hexagonal Ga2Sr (P6/mmm) | DFT (r2SCAN) | theoretical energy band gap 0.00 eV
tetragonal TaZrC2 (P4/mmm) | PET-OMAD-S (machine-learned potential) | C44 125.8 GPa | VRH Poisson's ratio 0.244 | aggregate compressional wave velocity VP 6.737 km s⁻¹ | vt (polycrystal) 3.921 km s⁻¹ | Debye temperature from elastic constants 570.4 K
hexagonal VNb2N3 (P-6m2) | DFT (PBEsol) | formation energy from the elements -1.29 eV atom⁻¹
3C-SiC (F-43m) | WC | direction-averaged hole mass mh (harmonic mean) 0.495 m₀ [lab value: hole mass 0.45 m_e (3C)]